First-principles data

GGA-PBE predicts that HfZrCN (P4/mmm, #123) has a bulk modulus B_0 of 247 GPa.